First-principles data

BiGaHf2Ti4O16 (P-1)
functional: r²SCAN+rVV10
shear modulus: 82 GPa
tensile modulus: 214 GPa

strontium gallium oxide Sr4Ga6O13 (I-43m)
functional: DFT (PBEsol)
shear modulus: 21 GPa
tensile modulus: 58 GPa

cobalt nickel germanide Co2NiGe3 (P2_12_12_1)
functional: DFT (r2SCAN)
shear modulus: 72 GPa
tensile modulus: 187 GPa

SnP2O6F2 (P-3)
functional: DFT (r2SCAN)
shear modulus: 20 GPa
tensile modulus: 44 GPa

Ti2Co3Si (R-3m)
functional: DFT (r2SCAN)
shear modulus: 125 GPa
tensile modulus: 317 GPa

actinium palladium silicide Ac2Pd6Si (P-3m1)
functional: DFT (r2SCAN)
shear modulus: 31 GPa
tensile modulus: 86 GPa

NiZn5As4 (P-42m)
functional: DFT (r2SCAN)
shear modulus: 28 GPa
tensile modulus: 75 GPa

zirconium aluminum silicide Zr2AlSi (Amm2)
functional: DFT (r2SCAN)
shear modulus: 80 GPa
tensile modulus: 199 GPa

lanthanum platinum silicide La2PtSi2 (C2/m)
functional: DFT (r2SCAN)
shear modulus: 41 GPa
tensile modulus: 104 GPa

barium copper oxide BaCu2O4 (Pnma)
functional: r²SCAN+rVV10
shear modulus: 27 GPa
tensile modulus: 71 GPa

lithium magnesium tin selenide Li2MgSnSe4 (I-4)
functional: r²SCAN+rVV10
shear modulus: 14 GPa
tensile modulus: 37 GPa

Mg-Rh-In compound MgRhIn2 (Cmcm)
functional: DFT (r2SCAN)
shear modulus: 22 GPa
tensile modulus: 60 GPa